DFT results

compound & symmetry & case & functional & remark & result \\
\hline
a free-standing (10-10) film of 13 cation layers cut from α (corundum, R-3c) Al2O3 & - & indexed on a 4.8 × 4.8 × 13.0 Å cell, bare & r2SCAN+rVV10 & not checked against measurements & effective coordination number in cation layer 7 (counted from the surface, mean of both faces) 5.8 \\
F interstitial in amorphous Ga-Zn-O (Ga:Zn = 5:1) & - & fluoride site at q = -1, F–Ga bond lengths 2.08 and 2.13 Å, Fermi level at the CBM, referenced to ½F$_{2}$ & HSE06 & a learned potential made the glass; not checked against measurements; one site in one model & formation energy (charge -1) -3.92 eV \\
clean molybdenum (110) surface & - & reaction SiH2(NEt2)2 → SiH(NEt2)2* + H* (SiH2(NEt2)2 = bis(diethylamino)silane) at a full inhibitor layer of butanethiol (bound by BuSH → C4H9S* + ½ H2; 5.9 per nm²), 10 Pa gas pressure, 1.54 nm² cell & transition-state theory on optB88-vdW//r2SCAN+rVV10 & not checked against measurements; a surface atom is drawn up, over an unknown barrier; from a constrained structure, not a true saddle; with estimated vibrations & log10 of the rate constant of the reaction from the adsorbed state in s⁻¹ (250 °C) -48.8 \\
(40$\bar{4}$1) twin GB in TaN (WC prototype) & - & - & r²SCAN & not checked against measurements; a lower structure may exist & grain boundary energy 2.756 J/m²; excess volume per area 0.56 Å \\
[SiF$_{4}$(H$_{2}$O)$_{2}$] species in an aqueous medium & - & oct., spin mult. 1 & ωB97M-V/SMD//B3LYP-D4 with no outer waters & - & lowest Wiberg bond order from Si to F 0.54; highest Wiberg bond order from Si to F 0.56; lowest Wiberg bond order from Si to water 0.36; highest Wiberg bond order from Si to water 0.37 \\
amorphous oxide of In and Ga in the atomic ratio 3:1 & - & O atom (bonded to 1 In and 2 Ga at 1.86 to 2.11 Å), defect-free, melt-quenched sample 4 & LAK on r2SCAN geometries & such values missed their lab check; a learned potential made the glass & quadrupole coupling C_Q of ¹⁷O 2.83 MHz \\
reactant complex of the gas-phase ligand exchange Ta((CH3)3CN)(N(CH3)2)3 + AlH3 → TaH((CH3)3CN)(N(CH3)2)2 + AlH2(N(CH3)2) & - & singlet state & r2SCAN-D4//ωB97X-D3(BJ) & not checked against measurements & enthalpy at 298 K relative to the separated reactants -177.8 kJ/mol \\
SiO2 on Si(111) & - & mean line of the regular O atoms inside the amorphous SiO2 in a stack & PBEsol ΔSCF on HSE06 geometries & one small model of the interface & core-level O 1s binding energy (from the valence band maximum of Si, calibrated to one measured line) 532.66 eV \\
vacancy-compensated, anion-doped Pca2₁ Hf$_{0.5}$Zr$_{0.5}$O$_{2}$ with N on 3.12% of anion sites and 1.56% of O sites empty & - & ε$_{biax}$ = +2%, (001) film, one Hf$_{16}$Zr$_{16}$O$_{61}$N$_{2}$ SQS, monodomain, axes: 1 long, 3 along P (P = 0 in fluorite) & r²SCAN & not checked against measurements & elastic constant C44 81 GPa; elastic constant C55 64 GPa; elastic constant C66 95 GPa \\
a-Ga$_{2}$O$_{3}$ & - & O atom (neighbours Ga at 1.85 Å (which has 4 O), Ga at 1.87 Å (4 O), Ga at 1.98 Å (3 O); 2.47 Å from the defect) at an O vacancy (charge +1; the missing O was bonded to 3 Ga; nearest metals Ga at 1.6 Å, Ga at 2.8 Å, Ga at 2.9 Å, Ga at 3.2 Å and Ga at 3.3 Å) & LAK on r2SCAN geometries & not checked against measurements; a learned potential made the glass; this form is never the stable one in HSE06 & isotropic ¹⁷O hyperfine coupling -137 MHz; principal ¹⁷O hyperfine value (smallest in size) -125 MHz; principal ¹⁷O hyperfine value (middle in size) -125 MHz; principal ¹⁷O hyperfine value (largest in size) -160 MHz \\
α-cristobalite SiO$_{2}$(101) with 4.9 Q³ silanols/nm² & - & C atom (in C4H12NSi; bonded to 2 H, N and C; one of 2 alike) of the adsorbed product of the step O-H* + SiH2(NEt2)2 → O-SiH2(NEt2)* + HNEt2, coverage = 0.61/nm2 & r2SCAN ΔSCF on r2SCAN+rVV10 geometries & not checked against measurements; the product may have lower forms & core-level C 1s binding-energy shift (relative to C bonded to 2 H, N and C in gaseous SiH2(NEt2)2) 0.08 eV; initial-state part of the C 1s shift (relative to C bonded to 2 H, N and C in gaseous SiH2(NEt2)2) 0.70 eV; final-state (screening) part of the C 1s shift (relative to C bonded to 2 H, N and C in gaseous SiH2(NEt2)2) -0.62 eV \\
free pair of neutral technetium and lanthanum atoms & - & CM-frame energies, classical scattering off the repulsive wall of the lowest electronic state found & scalar-relativistic LDA & not checked against measurements & momentum-transfer cross section (at 100 eV) 4.92 Å²; momentum-transfer cross section (at 300 eV) 3.37 Å²; momentum-transfer cross section (at 1000 eV) 1.95 Å²; momentum-transfer cross section (at 3000 eV) 1.06 Å² \\
L12 Al$_{3}$Lu & - & orientation-averaged, single crystal, diffuse surface scattering (p = 0) & r2SCAN + a Boltzmann size-effect model & not checked against measurements; its bulk resistivity comes from a calculation that missed its lab check & square-wire resistivity at 295 K (5 nm wide) 32.4 μΩ cm; square-wire resistivity at 295 K (10 nm wide) 19.7 μΩ cm; square-wire resistivity at 295 K (20 nm wide) 13.1 μΩ cm; square-wire resistivity at 295 K (50 nm wide) 9.16 μΩ cm \\
Ba-doped polar orthorhombic HfO$_{2}$ (Pca2₁) with Ba on 9.38% of cation sites and charge-compensating vacancies on 4.69% of O sites & - & 0 GPa, one Hf$_{29}$Ba$_{3}$O$_{61}$ quasirandom supercell, spatially uniform +P to −P switching, cross-plane oxygen motion through Pbcm & LDA & the same calculation in r2SCAN+rVV10 missed its lab check; a more distorted form of the stress-free polar phase is lower; includes an atom's hop to another site; real films switch at far lower fields & intrinsic coercive field from the path's steepest slope (forward) 18.0 MV/cm; intrinsic coercive field from the path's steepest slope (backward) 18.8 MV/cm \\
SiO$_{2}$ on (1$\bar{1}$00) GaN & - & Ga atom (bonded to 1 H at 1.52 Å and 3 N at 1.97 to 1.99 Å; 0.7 Å into the GaN from the interface) in a stack & HSE06 & one small model of the interface & intrinsic-atomic-orbital (IAO) charge of Ga (ground state) 0.64 e \\
gas-phase reaction Ta(N(CH3)2)5 → TaH(N(CH3)2)4 + CH3NCH2 & - & - & rev-vdW-DF2//PBE0-D3(BJ) & the same calculation in ωB97M-V missed its lab check on main-group barriers; the saddle lies below the separated products & activation enthalpy at 298 K (one step) 145.3 kJ/mol \\
gas-phase dissociation ScHEt2⁻ (rearranged) → ScHEt⁻ + C2H5 & - & - & ωB97M-V//ωB97X-D3(BJ) & not checked against measurements; spin-contaminated & dissociation energy at 0 K 2.57 eV \\
4H-SiC & P63mc & B on C's site next to O on C's site, 4H polytype, charge 0, spin 1/2, on the hexagonal site of C and the quasi-cubic site of C, about Cs symmetry, nucleus: Si with 4 C at 1.86 to 1.89 Å, 2.9 Å from the atom with the most spin, mean of 2 alike & DD-PBE0 on HSE06 geometries & the isotropic part lacks core polarization & isotropic ²⁹Si hyperfine coupling a -40.8 MHz; axial ²⁹Si hyperfine coupling b (A∥ = a + 2b) -1.88 MHz \\
Cu (copper) & Fm$\bar{3}$m, #225 & Mo solute atom at the (100) surface, Mo adsorbed on the terrace of unreconstructed stepped (9 $\bar{1}$ 1), with 11.4 Å terraces and step edges parallel to [011], one adatom every 7.6 Å along the step direction & r2SCAN+rVV10 on rescaled PBEsol geometries & relaxed with another moment than this method's & magnetic moment of Mo 3.5 μB \\
Si$_{40}$C$_{44}$H$_{60}$ model of a-SiC:H at 42 at% H & - & reaction Si-C + H2O → Si-OH + H-C of one molecule with one Si-C bond, single typical site, bond length 1.86 Å, target Si coordination: 1 H and 3 C, leaving C coordination: 4 Si, angles to the bond at C: 95°, 104°, 109° & r2SCAN+rVV10 & barely checked against measurements; the glass is a bond-switching model; probably about 0.2 eV too low, to judge by coupled cluster on molecules & transition-state energy (relative to the free gas and the empty glass) 2.34 eV; activation barrier (from the molecule's lowest state beside the bond) 2.63 eV \\
beta-silicon nitride & - & Hf$_{Si}$-Si$_{N}$, charge +3, Cs symmetry, local vibrational mode: the 3rd highest of 3 found about its light atoms, mostly of atoms other than the defect's Si, in a phonon gap & r²SCAN & its lab check passed, but had no case like this; further local modes may be missing; may lie within the host's longitudinal optical band & isotope shift of the harmonic wavenumber (³⁰Si in place of ²⁸Si at the defect's Si) -0.5 cm-1 \\
gas-phase dissociative electron attachment e⁻ + Ni(NMe2) → Ni⁻ + NMe2 & - & - & PBE0-D3(BJ)//ωB97X-D3(BJ) & not checked against measurements; the double hybrid and the other functionals disagree & thermochemical threshold energy at 0 K 1.08 eV \\
polar o-phase (Pca21) HfO$_{2}$ (011) film with 12 layers of metal ions and vacuum on both sides & - & uncapped clean surfaces, c-axis polar & one-shot HSE06 on r2SCAN+rVV10 orbitals and geometries & not checked against measurements; includes the effect of the field from its faces' net charge; it may have no barrier to the lower form; only metastable & excess energy per surface area (mean of both faces, relative to the crystal) 1.956 J/m²; energy relative to the bulk monoclinic (P21/c) phase 449.6 meV per cation \\
cleavage of the Si–N bond of the silicon nitride cluster model Si(NH$_{2}$)$_{2}$F-N(SiH$_{3}$)$_{2}$ by H$_{3}$PO$_{4}$ in aqueous solution & - & extra explicit waters: 3, etchant: 1 M, mechanism: associative & ωB97M-V/SMD//B3LYP-D4 & this method missed its lab check; probably overstates the barrier, as another protonated group would leave first; ωB97M-V's Si-N barriers are far below those from measured etch rates & Gibbs energy barrier at 25 °C (largest rise from the reactants or any minimum reached first) 46.4 kJ/mol; log10 of the Eyring rate per bond in s⁻¹ (25 °C, 1 mol/L of etchant) 4.7 \\
bare Pt(111) & - & tetrakis(dimethylamido)hafnium adsorbed, 1.07 nm² cell & transition-state theory on rev-vdW-DF2//r2SCAN+rVV10 & this method missed its lab check on desorption; its electronic state is in doubt & Arrhenius activation energy of molecular desorption (250 °C) 3.39 eV; log10 of the rate constant of molecular desorption in s⁻¹ (150 °C) -16.6; log10 of the rate constant of molecular desorption in s⁻¹ (250 °C) -8.9; log10 of the rate constant of molecular desorption in s⁻¹ (350 °C) -3.7; log10 of the rate constant of molecular desorption in s⁻¹ (450 °C) 0.1 \\
amorphous In-Ga-Zn-O (In:Ga:Zn = 10:1:1) & - & O atom (bonded to 2 In, 1 Ga and 1 Zn; to 2 In and 1 Ga without the defect; 2.00 Å from the defect) at interstitial H (charge -1; as a hydroxyl; nearest metals Ga at 2.4 Å, In at 2.4 Å, Zn at 2.6 Å, In at 2.8 Å and In at 3.1 Å) & r²SCAN & not checked against measurements; a learned potential made the glass; metals trap two of the electrons, and in HSE06 such forms are almost never as stable as charge +1; includes a lasting rearrangement of the glass; without the cell's charged background, about 0.2 eV higher per unit of positive charge; with the core hole its sign may differ & initial-state O 1s binding-energy shift (relative to its element's mean in the defect-free film) 0.32 eV; initial-state O 1s binding-energy shift (relative to the same atom without the defect) 0.21 eV \\
Ru(CO)$_{5}$ adsorbed on Ru(0001) already carrying 10.1 H adatoms per square nanometre & - & in-plane cell area 1.59 nm² & r2SCAN+rVV10//rev-vdW-DF2 & the same calculation in rev-vdW-DF2 missed its lab check on clean surfaces; a ligand is bound by another atom than usual; an adsorbed state may be short-lived; it may split as it lands; the search may have missed a lower arrangement of the layer & adsorption energy (negative if bound) -4.35 eV \\
single Ga atom on freestanding 1T-PtS$_{2}$ monolayer with one S vacancy in the top S layer & - & - & RPBE on r2SCAN+rVV10 geometries & the same calculation in r2SCAN+rVV10 missed its lab check; may not be converged & energy relative to the free atom (at the transition state for passing through) -0.32 eV; energy relative to an adatom on the pristine sheet (at the transition state for passing through) 0.94 eV \\
amorphous carbon-doped silicon oxide (SiCOH) with a methyl/Si molar ratio of one third (represented by Si$_{30}$C$_{10}$O$_{55}$H$_{30}$) & - & reaction Si-CH3 + H2O → Si-OH + CH4 of one molecule with one Si-CH3 bond, TS for breaking one 1.83 Å Si-C bond singled out for low TS energy, attacked Si center bearing 3 O and 1 C, outgoing C attached to 3 H and 1 Si with its other bonds 109°, 111° and 113° from the one that breaks & r2SCAN+rVV10 & the glass is a bond-switching model & imaginary wavenumber with the rest of the glass held still 1119 cm-1; distance from the attacked Si to the leaving C 2.20 Å; distance from the attacked Si to the molecule's O 1.78 Å; distance from the molecule's O to the transferred H 1.13 Å; distance from the leaving C to the transferred H 1.48 Å \\
amorphous In-Ga-Zn-O (In:Ga:Zn = 1:3:6) & - & In atom (neighbours O at 2.07, 2.12, 2.15, 2.30 and 2.34 Å; H at 2.05 Å; nearest metal Zn at 3.04 Å; 2.05 Å from the defect) at an O vacancy holding one H (charge 0; as H on metal; the missing O was bonded to 1 In, 1 Ga and 2 Zn; nearest metals Zn at 1.7 Å, Zn at 1.9 Å, Ga at 2.2 Å, In at 2.3 Å and Zn at 2.8 Å) & HSE06 on r2SCAN geometries & not checked against measurements; a learned potential made the glass; it may ionize in a larger cell; this method's Ga and In couplings were 30 to 70% too small in two measured radicals; the isotropic part lacks core polarization; this form is never the stable one in HSE06 & isotropic ¹¹⁵In hyperfine coupling 188 MHz; principal ¹¹⁵In hyperfine value (smallest in size) 177 MHz; principal ¹¹⁵In hyperfine value (middle in size) 179 MHz; principal ¹¹⁵In hyperfine value (largest in size) 207 MHz \\
gaseous MoBr2(CO)3⁺ & - & doublet, cation of: dibromotricarbonylmolybdenum & PBE0-D3(BJ)//ωB97X-D3(BJ) & - & electronic energy of the quartet relative to the doublet 0.36 eV \\
clean C54 TiSi$_{2}$(001) surface & - & C atom (bonded to H and 2 C, and to Si of the surface) of intact adsorbed pyrrole, coverage = 0.64/nm2 & PBEsol ΔSCF on r2SCAN+rVV10 geometries & not checked against measurements; the thin slab distorts; the surface is metastable, as it has a lower form & core-level C 1s binding-energy shift (relative to C bonded to H and 2 C in gaseous pyrrole, after adding the adsorbate-free surface's work function) -1.44 eV \\